DFT results

| formula | space group | case | functional | remark | average displacement of first-nearest-neighbor atoms away from the defect site [Å] | greatest distance moved by any host atom [Å] |
|---|---|---|---|---|---|---|
| InGa5P2As4 | Pmm2 | neutral vacancy on the As sublattice (VAs) (site 4 of 4), periodic cell with 24 atoms | DFT-PBEsol | - | -0.252 | 1.085 |
| K2P3 | Fddd | neutral vacancy on the K sublattice (VK) (8-fold site), periodic cell with 40 atoms | DFT-r2SCAN | - | 0.050 | 0.211 |
| Ti3VGe4Si4 | C2 | neutral Ge vacancy (next to 3 Ge, 2 Si, 2 Ti and 3 V), 36-atom cell | DFT-r2SCAN | - | -0.049 | 0.270 |
| Zn7S6Te | Cm | neutral vacancy on the S sublattice (VS) (site 1 of 6), periodic cell with 42 atoms | DFT-HSE06 | - | -0.203 | 0.524 |
| In2BAs3 | P3m1 | neutral vacancy on the As sublattice (VAs) (site 1 of 6), periodic cell with 48 atoms | DFT-r2SCAN | - | -0.290 | 0.603 |
| LiSr4Fe3O12 | Im-3m | neutral vacancy on the Sr sublattice (VSr), periodic cell with 40 atoms | DFT-r2SCAN | - | 0.053 | 0.080 |
| Sr6N2OF3 | C2/m | neutral F vacancy (site 1 of 2), 36-atom cell | DFT-r2SCAN | - | 0.009 | 0.173 |
| CoCrFeO4 | Imma | neutral Co on the Cr site (CoCr), periodic cell with 28 atoms | DFT-r2SCAN | not the ground state | 0.065 | 0.076 |
| GdCu4In | F-43m | neutral Cu on the In site (CuIn), periodic cell with 24 atoms | DFT-PBEsol | - | -0.040 | 0.138 |
| CaAl2Si2 | P63/mmc | neutral vacancy on the Ca sublattice (VCa), periodic cell with 30 atoms | DFT-r2SCAN | - | -0.036 | 0.057 |
| LaYAuZn | F-43m | neutral La on the Au site (LaAu), periodic cell with 32 atoms | DFT-r2SCAN | - | 0.120 | 0.312 |
| Cu2SiTe3 | Cm | neutral Cu-on-Si antisite, 30-atom cell | DFT-r2SCAN | - | -0.018 | 0.078 |